initially bare rutile GeO2(110), after replacing 1.9 O per nm² by S, 1.07 nm² supercell
functional: r²SCAN+rVV10
remark: from a provisional projection; sensitive to the slab's thickness
S-Ge ICOHP (avg.), added S attached to 2 Ge: -6.43 eV
ICOBI-derived mean bond order of S–Ge bonds formed by added S having 2 Ge in the first coordination shell: 0.85